First-principles data

single C adatom on the Ta(110) surface by r²SCAN+rVV10 → nearest-neighbor Ta distance at the lowest-energy site 2.06 Å, height above the topmost atom of the clean surface at the most stable adsorption site 0.32 Å, atoms-in-molecules (AIM) charge at the lowest-energy site -1.86 e, abs(m_s) of the adatom from Hirshfeld partitioning, lowest-energy adsorption site 0.00 μ_B